According to r2SCAN+rVV10, 56B2O3·16.4Al2O3·17.2SiO2·10.3MgO glass (remark: a learned potential made the glass) has a high-frequency relative permittivity (ε∞) of 2.22 and a relative permittivity εr (static) of 4.24.